DFT results

HSE06 run on calcium yttrium oxide Ca6Y2O9 (P-3m1) finished: computed E_g = 5.22 eV
r²SCAN+rVV10 run on AgAl5S8 (P-42m) finished: G-modulus = 22 GPa, modulus of elasticity = 56 GPa
HSE06 run on lanthanum yttrium aluminum oxide LaYAl2O6 (Pmc2_1) finished: computed min. direct gap = 6.40 eV
PBEsol run on scandium copper silicide Sc2CuSi (Amm2), compare: mixture finished: PBEsol equilibrium volume = 17.73 Å3/atom, E_form at the PBEsol level = -0.578 eV atom⁻¹
r2SCAN run on strontium titanium oxide Sr4Ti4O11 (Amm2), (100) surface finished: adsorption energy of intact H2 (r²SCAN) = -0.15 eV
r²SCAN+rVV10 run on BaY2AcSbTe3 (001) (P4/mmm) finished: specific surface energy = 0.38 J/m^2
r²SCAN+rVV10 run on LiBiTeSe (R3m) finished: G-modulus = 18 GPa, modulus of elasticity = 45 GPa
r²SCAN+U run on cadmium vanadium oxide CdVO3 (P2_1/c) finished: formation energy = -2.01 eV atom⁻¹
r2SCAN run on aluminum chromium telluride AlCr4Te4 (I4/m) finished: volume per atom = 22.8 Å3/atom
r2SCAN run on LiNbO3-type zinc tin trioxide finished: mass density = 6.86 g/cm^3, formation energy with respect to competing phases = 32 meV atom⁻¹, E_coh = 4.39 eV atom⁻¹
r2SCAN run on hafnium niobium nitride HfNb3N6 (P2_1/m), V_N⁰ center finished: change in total supercell magnetisation on introducing a vacancy = 0.00 Bohr magnetons
r2SCAN run on LiCuSb2S4 (Pm) finished: mass density = 4.28 g/cm^3, formation energy with respect to competing phases = 87 meV atom⁻¹, E_coh = 3.25 eV atom⁻¹
r²SCAN+rVV10 run on ordered MgSn0.5Si0.5P2 (P1) finished: total magnetic moment per atom = 0.00 μB per atom
HSE06 run on Bi2TeO6 (Cmce) finished: computed E_g = 2.84 eV
r²SCAN+rVV10 run on Mg2SiSb2Te (I-4m2), H_i center finished: binding energy for single-H insertion = -0.58 eV, volume change on inserting one H atom = 5.7 Å^3, change in total magnetic moment of the cell on adding one H atom = 0.00 Bohr magnetons
r2SCAN run on gadolinium molybdate (Ia-3d) finished: formation energy = -2.65 eV atom⁻¹
HSE06 run on Cu2SiTeSe2 (Cc) finished: computed E_g = 1.61 eV
r2SCAN run on TlSe-type TlInS2 (I4/mcm) finished: mass density = 6.09 g/cm^3, E_coh = 3.28 eV atom⁻¹
r²SCAN+U run on K2Ni2C6O15 (R-3c) finished: volume per atom = 12.0 Å3/atom
r2SCAN run on NiAl3Si2O10 (001) (Pca2_1), on: anion finished: adsorption energy E_ads of CH3 on a surface anion = -0.27 eV
r2SCAN run on Al24Ge5TcO48 (P2/m) finished: bulk modulus K = 191 GPa
r²SCAN+rVV10 run on indium niobium molybdenum oxide InNbMoO7 (Pca2_1) finished: mass density = 5.67 g/cm^3, formation energy with respect to competing phases = 64 meV atom⁻¹, E_coh = 5.85 eV atom⁻¹
r2SCAN run on Cs8Co3MnW2Re2N14 (P1) finished: mass density = 5.91 g/cm^3, formation energy with respect to competing phases = 75 meV atom⁻¹, E_coh = 4.44 eV atom⁻¹
r2SCAN run on calcium magnesium sulfide CaMgS2 (Pmmn) finished: G-modulus = 46 GPa, modulus of elasticity = 112 GPa